Simulation summary

Compound, Symmetry, System, Method, DOS within ~0.4 eV of E_F [states/eV per atom], Degree of spin polarisation around E_F [%], net μ_spin per cell [Bohr magnetons], Maximum atom-resolved spin moment [Bohr magnetons]
cubic PdAl2, Fm-3m, "Fe on the Al site (Fe_{Al}), 1 out of 16", HSE06, 0.347, -1.53, 3.31, 3.395